First-principles data

Within r2SCAN+rVV10, rhombohedral Sr₃P₂O₈(01-12) deposited on tetragonal CuGaS₂(110) is found to have an ideal work of separation of 0.924 J/m^2, a minimum distance across the interface d_min of 1.93 Å and an interface dipole barrier of -2.08 eV. Within r2SCAN, As4 Cd1 Ga2 Sn1 in I-4 is found to have a bulk modulus K of 63 GPa. cubic TiCoSb(110) deposited on rhombohedral B(11-20) was studied in r2SCAN+rVV10, where its ideal work of separation equals 2.63 J/m^2, its minimum distance across the interface d_min equals 1.98 Å and its interface dipole barrier equals -0.0933 eV. Within r2SCAN+rVV10, hexagonal InGaO₃(11-20) deposited on tetragonal Pb₂ZrTiO₆(110) [perovskite (100)] is found to have an ideal work of separation of 2.02 J/m^2, a minimum distance across the interface d_min of 1.97 Å and an interface dipole barrier of -0.0759 eV. the PtSe₂/MoTe₂ vdW heterojunction was studied in r2SCAN+rVV10 with HSE06 band edges (remark: this method failed a lab check: barrier for holes), where its valence band lineup (MoTe₂ measured from PtSe₂) equals 0.644 eV. Tl(0001)/NaCl(110) was studied in r2SCAN+rVV10 (remark: this method failed a lab check: a work of adhesion's change between two substrates), where its ideal work of separation equals 0.300 J/m^2, its interfacial work of adhesion (bounded above by 2γ of the metal) equals 0.296 J/m^2 and its contact angle (CA) equals 112 deg. Within r2SCAN+rVV10, monoclinic Ni₃Sn₄(20-1) deposited on orthorhombic Ag₂SeO₄(111) (remark: this method failed a lab check: work of separation) is found to have an ideal work of separation of 1.33 J/m^2. Within HSE06 with r2SCAN's spin-orbit shift, the PtSeS/WSeS vdW heterojunction is found to have a calculated energy gap of WSeS of 1.90 eV and a calculated energy gap of PtSeS of 2.11 eV. Within r2SCAN+rVV10, tetragonal Sn(100) deposited on tetragonal HfH₂(101) is found to have an ideal work of separation of 1.94 J/m^2, a minimum distance across the interface d_min of 2.77 Å and a work function of Sn minus that of HfH₂ of 0.312 eV. HfSb on amorphous ZrO2 was studied in r2SCAN with HSE06 band edges (remark: a learned potential made the glass; doubtful), where its p-type Schottky barrier height equals 4.20 eV. Within HSE06 + spin-orbit coupling, the AlAs₁₋ₓSbₓ (x = 0.25)/GaAs interface (substrate: GaAs(001)) is found to have a conduction band lineup (GaAs measured from AlAs₀.₇₅Sb₀.₂₅) of -0.0131 eV, a valence band lineup (AlAs₀.₇₅Sb₀.₂₅ measured from GaAs) of -0.0882 eV, a calculated energy gap of AlAs₀.₇₅Sb₀.₂₅ of 1.41 eV and a calculated energy gap of GaAs of 1.30 eV. LaMg deposited on a-Al₂O₃ was studied in r2SCAN with HSE06 band edges (remark: a learned potential made the glass; doubtful), where its p-type Schottky barrier height equals 5.03 eV.